compound & space group & case & method & remark & result \\
\hline
Na2MgSnSi4O12 & No. 13 & - & r2SCAN & - & shear modulus 66 GPa; Young's modulus 164 GPa \\
NbCrSi & P-62m & - & r2SCAN & - & largest atomic moment 2.36 μB; magnetisation 0.58 T; size of the spin polarisation at Fermi level 28 %; lead of parallel spins over the best other order 44 meV per magnetic atom \\
stannite-type copper magnesium tin sulfide & - & - & r2SCAN & - & electronic permittivity by r2SCAN 7.70 \\
GeSi4C5 & P63mc & - & DD-RSH-CAM with spin-orbit coupling & - & calculated band gap 3.22 eV \\
Ba4Ir9O27 & P-3m1 & - & r2SCAN & - & density 7.36 g/cm³; energy above competing phases 37 meV/atom; cohesive energy 5.05 eV/atom; states at Fermi level 0.30 per eV per atom \\
AgHf2Te2 & No. 139 & (001) surface plane & r2SCAN+D4 & - & work function 4.19 eV \\
CoNi12Ga2Sb & P4/mmm & - & r2SCAN & the magnetic order is undecided & largest atomic moment 2.07 μB; magnetisation 0.00 T; size of the spin polarisation at Fermi level 0.00 %; lead of parallel spins over the best other order 0.0 meV per magnetic atom \\
Cd3(CO3)2 & R-3c & - & HSE06 & - & net moment 0.00 μB per atom \\
K3BiPa2O9 & Cmmm & - & r2SCAN & - & density 6.50 g/cm³; energy above competing phases 13 meV/atom; cohesive energy 5.53 eV/atom \\
simple cubic antimony & - & - & r2SCAN+D4 & - & net moment 0.00 μB per atom \\
Na3Pt5 & No. 123 & - & r2SCAN & - & calculated band gap 0.00 eV \\
Al16Sb19 & No. 146 & - & r2SCAN+rVV10 & - & energy of formation -0.18 eV per atom \\
SrCoSi & No. 129 & - & PBEsol & - & density 4.42 g/cm³; energy above competing phases -30 meV/atom; states at Fermi level 0.53 per eV per atom \\
W2Sb2O11 & No. 155 & - & r2SCAN+D4 & - & volume 14.5 Å³ per atom \\
GdGaO3 & Pnma & (010) surface, against: SiC & band alignment (HSE06, as a correction to r2SCAN) & about 0.8 eV more on a face of like energy & barrier for electrons from cubic SiC by HSE06 2.32 eV \\
Zr2SbSe6 & No. 162 & (0001) surface plane & r2SCAN+rVV10 & - & surface energy 0.15 J/m² \\